Calculated properties

The Bi_Mo defect in molybdenum hemicarbide in No. 60 (chemical potentials bounded by the elemental phases or spontaneous vacancy formation, competing compounds not considered) was studied in RPBE on r2SCAN geometries (remark: not checked against measurements), where its defect formation energy of dissolved Bi, Mo-rich chemical potentials, bulk Bi reference equals 5.28 eV and its defect formation energy of dissolved Bi, C-rich chemical potentials, bulk Bi reference equals 5.00 eV.

the elementary step Hf(NH3)F* → HfF* + NH3* on HfN(100) with mixed Hf/N termination was studied in harmonic transition-state theory on r2SCAN+rVV10//rev-vdW-DF2 (remark: the same calculation in rev-vdW-DF2 missed its lab check on barriers), where its log10 of the rate constant of the forward reaction in s⁻¹ at 200 °C equals 4.3, its log10 of the rate constant of the forward reaction in s⁻¹ at 300 °C equals 5.8, its log10 of the rate constant of the forward reaction in s⁻¹ at 400 °C equals 6.9 and its log₁₀(k_−1/s⁻¹), reverse step, per site with θ = 1 for each reacting adsorbate, T = 300 °C equals 5.3.

Within HSE06 on r2SCAN geometries, an O atom (bonded to 2 In and 2 Ga at 1.87 to 2.46 Å) in amorphous In-Ga-Zn oxide (In:Ga:Zn = 3:2:1) (defect-free, quenched sample 3) (remark: such values missed their lab check; a learned potential made the glass; the sign means little, as η is near 1) is found to have a ¹⁷O NMR quadrupolar coupling parameter C_Q of 3.50 MHz.

Rh in solid solution in tantalum(III) nitride in No. 189 (chemical potentials bounded by the elemental phases or spontaneous vacancy formation, competing compounds not considered) was studied in optB86b-vdW on r2SCAN geometries (remark: not checked against measurements; may not be converged with the cell's size; this route is in doubt), where its activation energy for interstitial diffusion at equilibrium under Ta-rich conditions, referenced to the most stable site equals 6.16 eV and its activation energy for interstitial diffusion at equilibrium under N-rich conditions, referenced to the most stable site equals 8.84 eV.

An O atom (of a hydroxyl; neighbours Zn at 2.03 Å (which has 4 O), Ga at 2.09 Å (5 O), Zn at 2.09 Å (4 O); H at 0.973 Å; 0.97 Å from the defect) at interstitial H (charge +1; as a hydroxyl; nearest metals Ga at 2.3 Å, Zn at 2.5 Å, Zn at 2.5 Å, Ga at 2.9 Å and Ga at 3.1 Å) in amorphous Ga-Zn oxide (Ga:Zn = 2:1) was studied in LAK on r2SCAN geometries (remark: such values missed their lab check; a learned potential made the glass), where its ¹⁷O NMR quadrupolar coupling parameter C_Q equals -5.47 MHz and its quadrupolar asymmetry parameter η_Q equals 0.48.

Within ωB97M-V/SMD//B3LYP-D4 with 12 explicit outer waters, the aqueous equilibrium [Pd(CH3N5)(OH)(H2O)2]⁺ ⇌ [Pd(CH2N5)(OH)(H2O)2] + H⁺ (ligand, in any protonation state: 5-aminotetrazolate) (remark: this method missed its lab check; the method's mean absolute error on like measurements is 1.6 log units) is found to have a pKa (25 °C) of 5.0 and a standard-state reaction Gibbs free energy (25 °C) of 28.7 kJ/mol.

the conversion of surface-bound Zn(C2H5)2 and WF6 into surface-bound Zn(C2H5)2F and WF5 on W(110) was studied in RPBE//rev-vdW-DF2 (remark: this method puts whole depositions too far uphill; an adsorbed state has a lower form, perhaps behind a barrier; an adsorbate has partly split), where its ΔE_r (each adsorbed species calculated separately) equals -1.31 eV.

Within LAK with a full core hole on r2SCAN geometries, an O atom (of a hydroxyl; neighbours Zn at 1.96 Å (which has 4 O), Zn at 2.06 Å (4 O), In at 2.22 Å (6 O); H at 0.984 Å; 0.98 Å from the defect) at interstitial H (charge +1; as a hydroxyl; nearest metals Zn at 2.4 Å, Zn at 2.4 Å, In at 2.7 Å, In at 2.9 Å and Ga at 3.0 Å) in amorphous oxide with a metal composition of In:Ga:Zn = 3:1:1 (remark: such values missed their lab check; a learned potential made the glass) is found to have an O K-edge absorption onset shift relative to the same atom without the defect of 2.11 eV and a shift in the center of gravity of the O K-edge absorption relative to the same atom without the defect of 1.06 eV.

Within transition-state theory on HSE06-D3(BJ)//r2SCAN+rVV10 with a CCSD(T) cluster correction, the etch step (*O)SiF3 + Cl(g) → *O• + SiClF3(g) (Cl• breaking the last Si-O back bond, from the Si side; once the site has reacted with 2 HF) on amorphous SiO2 (4.1 F nm⁻²) (initial Si site coordination: 3 F at 1.56/1.57/1.57 Å + 1 O at 1.60 Å, A_cell = 1.45 nm²) (remark: this method missed its lab check on barriers; one patch of a glass that a learned potential made; one site of one small amorphous model; semilocal DFT tends to lower or remove radicals' barriers; the products lie above the transition state; the surface is metastable, as it has a lower form) is found to have a log10 of the rate coefficient in s⁻¹ for crossing the activation barrier from the adsorbed state, 25 °C of -19.7 and a log10 of the rate coefficient in s⁻¹ for crossing the activation barrier from the adsorbed state, 250 °C of -6.0.

m-phase Hf0.5Zr0.5O2 (P21/c) containing barium at 3.12% and tungsten at 3.12% of all cations (σ = 0, single SQS configuration, Hf15Zr15BaWO64) was studied in PBEsol (remark: not checked against measurements), where its mean optical dielectric constant equals 5.24.

Within rev-vdW-DF2//r2SCAN+rVV10, B2H6 adsorbed on chlorinated rutile TiO2(110), with 2.6 terminal Cl and 2.6 bridging Cl per nm² (coverage 0.87 per nm², intact) (remark: not checked against measurements; depends on the slab's thickness; at best metastable, as a reacted form is lower in r2SCAN+rVV10) is found to have an adsorption energy, negative when adsorption is favourable of -0.58 eV.

the polar Pca2₁ phase of ZrO2 with 3.12 cat.% V and N on 1.56% of anion sites (stress-free, single Zr31VO63N special quasirandom structure, lowest-barrier path found without constraints for polarization reversal in 32 formula units) was studied in HSE06 on r2SCAN+rVV10 geometries (remark: not checked against measurements), where its ΔE_sw (switching barrier) equals 29.4 meV per formula unit.

Within HSE06 on r2SCAN+rVV10 geometries, Zn and W co-doped wurtzite GaN (25% and 8.33% of cation sites, respectively) (σ = 0, single SQS configuration, Ga32Zn12W4N48) (remark: this method missed its lab check) is found to have a calculated energy band gap (counting any defect levels) of 1.12 eV.

Within LDA, a parallel bilayer of GaSe-type AlSe on SnS2 in AbC AbbA stacking (bottom-up stacking notation, uppercase anions, strained into a commensurate 1×1 cell) (remark: not checked against measurements) is found to have a vacuum-aligned VBM (upper-side vacuum) of -5.975 eV and an E_C − E_vac,top of -5.296 eV.

an Al vacancy near the interface of pseudomorphic Al0.5Ga0.5N on GaN(0001) (6.0 Å into Al0.5Ga0.5N from interface 2, the N-polarity (000-1) surface of GaN adjoining Al0.5Ga0.5N, 4 N first neighbours) was studied in HSE06 (remark: one site in one model), where its net spin moment of the cell at charge 0 equals 3 μ_B, its shortest N-N distance across the vacancy in charge state 0 equals 3.42 Å and its Hirshfeld spin moment of the N atom carrying the most spin, charge state 0 equals 0.62 μ_B.

An O atom (bonded to 2 In and 1 Ga; 2.83 Å from the defect) at an O vacancy with two H 3.6 and 3.9 Å away (charge +2; as one H on metal and a hydroxyl; the missing O was bonded to 1 In and 3 Zn; the metals nearest to the vacant site are Zn at 1.7 Å, Zn at 2.2 Å, Zn at 2.2 Å, In at 2.5 Å and Zn at 3.0 Å) in amorphous oxide with a metal composition of In:Ga:Zn = 2:1:3 was studied in HSE06 on r2SCAN geometries (remark: such values missed their lab check; a learned potential made the glass), where its ¹⁷O NMR quadrupolar coupling parameter C_Q equals 3.31 MHz.

Within LDA, a bilayer of GaSe-type GaInSe2 (Se-Ga-In-Se from the bottom) sliding from AbbA BaaB to AbbA CbbC stacking (sites lettered from the bottom, anions in capitals) (remark: not checked against measurements) is found to have a lattice parameter fixed to that of the isolated monolayer of 3.823 Å, an electrostatic potential step change (top − bottom, in vacuum) of -14.2 mV, a reversible 2D polarisation P_⊥ (half the absolute change in perpendicular dipole moment per unit area) of 0.063 pC/m, a barrier to interlayer sliding starting from AbbA CbbC stacking of 17.73 meV per unit cell, a sliding barrier per area (out of AbbA CbbC stacking) of 1.401 meV/Å² and an activation energy for interlayer sliding from AbbA BaaB stacking of 15.58 meV per unit cell.

The ligand transfer F* + TiCl4 → Cl* + TiFCl3, which hands Cl to a top Hf atom (originally bonded to 6 F; already with 1 Cl in place of as many F) on HfF4 surface with (100) orientation (1.52 nm² surface cell) was studied in rev-vdW-DF2//r2SCAN+rVV10 (remark: not checked against measurements), where its adsorption energy of the unreacted molecule (negative = exothermic) equals -0.53 eV, its reaction energy from the separated reactants to the separated products equals 0.28 eV, its ΔE_rxn (separated reactants → adsorbed products, before desorption) equals -0.12 eV and its desorption energy of the gaseous reaction product equals 0.40 eV.

Within RPBE//rev-vdW-DF2, SiCl2 adsorbed on Si-terminated Mo3Si(110) precovered with 14.8 F per nm² (1.35 nm² cell) (remark: the same calculation in rev-vdW-DF2 missed its lab check on clean surfaces; the surface itself rearranges; the layer rearranges into a lower form than its reference; the layer has a lower arrangement that the search missed; may include a further rebuilding of the surface) is found to have a surface binding energy of the adsorbate, E_b (negative if bound) of -0.43 eV.

Within HSEsol, Ca on Y's site next to interstitial H in cubic Y2O3 in Ia-3 (in its lowest form at each charge) (remark: not checked against measurements) is found to have a lowest eigenvalue of the elastic dipole tensor in charge state 0 (positive for lattice expansion) of 1.7 eV, a P_2 (q = 0), elastic dipole tensor eigenvalue with P_1 ≤ P_2 ≤ P_3 (positive for expansion) of 3.5 eV and a largest principal value of the elastic dipole tensor in charge state 0 (positive for lattice expansion) of 6.3 eV.

a polar Pca2_1 ZrO2(111) slab between the (0001) faces of two ruthenium electrodes shorted together (6 cation planes thick, hcp Ru strained to fit the film, abrupt single-domain model, polarization counted from cubic fluorite, with 1/2 O removed for each outermost cation at its top interface, polarized toward the top interface) was studied in r2SCAN+rVV10 (remark: not checked against measurements), where its change in the top electron barrier on going from the stoichiometric to the off-stoichiometric interface equals -0.43 eV.

the aqueous reaction Si(NH2)3-NH2 + HF + H3PO4 (Si–N cleavage, silicon nitride cluster model) (explicit solvation +3 H2O, 1 M etchant, components pre-bound, second alternative to the lowest path located, associative (addition first)) was studied in r2SCAN-D4/SMD//B3LYP-D4 (remark: this method missed its lab check; rough, as a constrained structure stands in for a saddle; ωB97M-V's Si-N barriers are far below those from measured etch rates), where its Gibbs free energy barrier at 25 °C (largest rise from the reactants or any preceding minimum) equals 48.6 kJ/mol.

Within HSE06 ΔSCF on r2SCAN+rVV10 geometries, a C atom (in C4H8O; bonded to 2 H and 2 C; one of 2 alike) of reacted butanal (turned into C4H10NO (with NH2 from the slab, on Si)) on NH2- and NH-covered beta-phase Si3N4(0001) (6.0 and 6.0 per nm², respectively) (surface concentration Γ = 0.67 nm⁻²) (remark: not checked against measurements; other products may be lower) is found to have a core-level C 1s binding-energy shift (relative to C bonded to 2 H and 2 C in gaseous butanal, a mean over 2 such atoms) of -1.72 eV.

The reaction Sr(CH3COO)2* → Sr vacancy + Sr(CH3COO)2(g) at a top Sr atom (originally bonded to 7 F) on SrF2(111) (1.29 nm² cell) was studied in r2SCAN+rVV10 (remark: not checked against measurements), where its etch product desorption energy equals 5.76 eV.

A C atom (bonded to 3 H and C; C-C 1.51 Å; one of 3 alike) of intact adsorbed Si(OEt)4 on fluorinated m-HfO2(-111) slab with 18.3 F atoms per nm² of surface (surface concentration Γ = 0.76 nm⁻²) was studied in PBEsol ΔSCF on r2SCAN+rVV10 geometries (remark: its lab check passed, but had no case like this; the surface is metastable, as it has a lower form; a bond of the surface opens), where its C 1s core-level binding energy (CLBE, from the surface's pre-adsorption vacuum level, aligned to one measured peak) equals 291.88 eV.

Within r2SCAN, the 12 O atoms (those within 4 Å of the defect) at an O vacancy (charge +2; the missing O was bonded to 2 Ga and 1 Zn; nearest metals Zn at 2.6 Å, Ga at 2.9 Å, Ga at 3.0 Å, Zn at 3.1 Å and Zn at 3.2 Å) in amorphous In-Ga-Zn oxide (In:Ga:Zn = 1:1:2) (remark: not checked against measurements; a learned potential made the glass; includes a lasting rearrangement of the glass; without the cell's charged background, about 0.2 eV higher per unit of positive charge) is found to have a mean O 1s ΔBE (initial state, same atoms, defective minus defect-free) of 0.26 eV.

Within DD-r2SCAN, a V_Ga-Al_Ga pair in indium gallium zinc oxide in No. 10 (ordered cations, spin moment of 1 μB in the -2 charge state and 0 μB in the -3 charge state, with the -3 state in a metastable geometry) (remark: such values missed their lab check) is found to have an E_em for electron capture at q = -2 (vertical, if radiative) of 0.23 eV, a vertical defect-to-conduction-band transition energy, initial charge -3 of 2.88 eV, a vertical PL energy, valence band hole captured by the defect at q = -3 of 1.20 eV and an E_abs for hole photoemission to the valence band from q = -2 (vertical) of 3.86 eV.

A C atom (in C12H33HfN4; bonded to 3 H and N; C-N 1.46 Å; one of 3 alike) of reacted Hf(NEtMe)4 (turned into C12H33HfN4 (with H from the slab, on O)) on hydroxylated bixbyite In2O3(111), with 3.4 bridging OH per nm² (coverage 0.56 per nm²) was studied in HSE06 ΔSCF on r2SCAN+rVV10 geometries (remark: not checked against measurements; other products may be lower), where its core-level shift of C 1s, referenced to C bonded to 3 H and N in isolated Hf(NEtMe)4, mean of 4 such atoms equals -0.82 eV.

Within r2SCAN, an In dangling bond (backed by two P and one O) with Mg in place of the In near the interface of Al2O3 on In-terminated InP(001) (0.4 Å into the InP from interface 1, the upper cation-terminated (001) face of InP against Al2O3) (remark: one site in one model; shallow levels aren't counted) is found to have a lowest-energy charge state over the entire InP bandgap of 0.00 e.

gaseous PMe2(NCO) (name: (isocyanato)dimethylphosphine) was studied in binary-encounter-Bethe (BEB) theory on G0W0 levels//ωB97X-D3(BJ) (remark: not checked against measurements), where its k_ion (Maxwellian electrons, k_BT = 2 eV) equals 3.4e-16 m³/s, its k_ion (Maxwellian electrons, k_BT = 3 eV) equals 2.7e-15 m³/s, its k_ion (Maxwellian electrons, k_BT = 5 eV) equals 1.8e-14 m³/s and its k_ion (Maxwellian electrons, k_BT = 10 eV) equals 9.5e-14 m³/s.

Within HSE06, Si on Ge's site next to a vacancy of O in rutile GeO2 in P42/mnm (charge +1, spin 1/2, about C2v symmetry, nucleus: Ge with 5 O at 1.83 to 1.90 Å, with the most spin, mean of 2 alike) (remark: this charge is never the stable one; the isotropic part lacks core polarization) is found to have a ⁷³Ge principal hyperfine coupling constant of smallest magnitude of -205 MHz, an intermediate-magnitude principal value of the ⁷³Ge hyperfine tensor of -205 MHz and a principal component of A(⁷³Ge) with the largest absolute value of -227 MHz.

Within r2SCAN, an O atom (bonded to 3 In and 1 Ga; 3.32 Å from the defect) at an O vacancy (charge 0; the missing O was bonded to 3 In; nearest metals In at 1.5 Å, In at 2.3 Å, In at 2.8 Å, In at 3.8 Å and In at 3.9 Å) in amorphous oxide with a metal composition of In:Ga:Zn = 4:1:1 (remark: not checked against measurements; a learned potential made the glass; includes a lasting rearrangement of the glass; with the core hole its sign may differ) is found to have an O 1s binding energy shift without final-state effects, relative to the O average in the defect-free film of 0.08 eV and an O 1s BE shift (initial state only, same atom, defective minus pristine) of -0.17 eV.